DFT results

Crystal, Symmetry, Theory, Result
I2Mn2Te, Cc, r²SCAN, density 5.26 g/cm³; energy above competing phases 95 meV/atom; cohesive energy 2.88 eV/atom
MnNa2PSn, P4/nmm, r²SCAN, density 3.76 g/cm³; energy above competing phases 56 meV/atom; cohesive energy 2.88 eV/atom; states at Fermi level 0.10 per eV per atom
Sr2VMoO6, Fmm2, r2SCAN+U, density 5.67 g/cm³; energy above competing phases 17 meV/atom
TcF4, I-42m, r²SCAN, density 3.92 g/cm³; energy above competing phases 20 meV/atom; cohesive energy 4.31 eV/atom